Simulation summary

| Crystal | System | Theory | Remark | Result |
|---|---|---|---|---|
| Ga on As's site near the interface of Al2O3 on cation-terminated In0.5Ga0.5As(001) | 7.9 Å into the In0.5Ga0.5As from interface 2, the lower cation-terminated (001) face of In0.5Ga0.5As against Al2O3, at a site bonded to 2 Ga + 2 In | HSE | one site in one model; one charge is only metastable; this method missed its lab check | (+1/0) charge transition level above the VBM of In0.5Ga0.5As -0.06 eV; E_C − E_t (+1/0, In0.5Ga0.5As) 0.58 eV; (+1/0) charge transition level above the VBM of amorphous Al2O3 1.83 eV; trap level (+1/0) below E_C of a-Al2O3 3.61 eV; (-1/-2) charge transition level above the VBM of In0.5Ga0.5As 0.76 eV; E_C − E_t (-1/-2, In0.5Ga0.5As) -0.24 eV |
| substitutional In on the P site near the interface of In0.5Ga0.5As grown pseudomorphically on InP(001) | 8.1-Å depth into InP relative to interface 1, bonded to 4 In atoms | HISS | one site in one model; one charge is only metastable; the same calculation in HSE06 missed its lab check | (-1/-2) charge transition level above the VBM of In0.5Ga0.5As 1.03 eV |